- YNi<sub>2</sub>Si<sub>2</sub> in I4/mmm, No. 139: PET-OMAD-S (machine-learned potential) elastic constant C<sub>44</sub> 83.81 GPa, VRH Poisson's ratio 0.289, polycrystalline longitudinal sound velocity 6.179 km s⁻¹, transverse sound velocity v<sub>t</sub> of the polycrystalline aggregate 3.367 km s⁻¹, θ<sub>D</sub> from elastic constants 457.7 K
- Ca<sub>4</sub>Au<sub>4</sub>AsP<sub>3</sub> in Imm2, No. 44: DFT-PBEsol formation energy -0.92 eV/atom
- MgMoBr<sub>6</sub> in R-3, No. 148: hybrid DFT (HSE06) modulus of rigidity (Hill average) 16.02 GPa, Young's modulus (Voigt–Reuss–Hill average) 39.13 GPa, elastic constant C<sub>11</sub> 38.77 GPa, elastic constant C<sub>12</sub> 9.27 GPa, elastic constant C<sub>13</sub> 16.24 GPa, elastic constant C<sub>33</sub> 56.08 GPa
- Li2TlI3 in P-4m2, at 2 GPa: DFT (LDA) volume per atom 29.4 Å³/atom
- Na<sub>2</sub>BeGeS<sub>4</sub> in I-4, No. 82: DFT-PBEsol formation energy -0.91 eV/atom
- VCr<sub>2</sub> in I4/mmm, No. 139: DFT (LDA) (remark: without LO-TO splitting) maximum zone-center phonon frequency (no LO-TO splitting) 367 cm^-1
- Zr<sub>3</sub>Rh in Pm-3n, No. 223: SevenNet-0 (machine-learned potential) formation energy -0.33 eV/atom
- Y<sub>2</sub>ZrP<sub>3</sub> in I4/mmm, No. 139, +1% biaxial strain parallel to (001): hybrid DFT (HSE06) (remark: without LO-TO splitting) maximum zone-center phonon frequency (no LO-TO splitting) 344 cm^-1